Simulation summary

According to DFT-r2SCAN, Al (Fm-3m) (+2.25% shear strain between [001] and [110]) has a mean NN distance of 2.802 angstrom, a minimum first-shell coordination distance d$_{min}$ of Al of 2.802 angstrom and a longest Al bond length in the first coordination shell of 2.847 angstrom.